formula & system & method & remark & isotropic ²⁵Mg hyperfine coupling a [MHz] & axial ²⁵Mg hyperfine coupling b (A∥ = a + 2b) [MHz] \\
\hline
MgO (magnesia) & lithium on the magnesium site neighboring nitrogen on the oxygen site, charge 0, spin 1, about C2v symmetry, nucleus: Mg with 5 O at 2.03 to 2.12 Å and 1 N at 2.19 Å, 2.19 Å from the atom with the most spin, mean of 4 alike & PBEsol on HSE06 geometries & the isotropic part lacks core polarization & 1.62 & -0.44 \\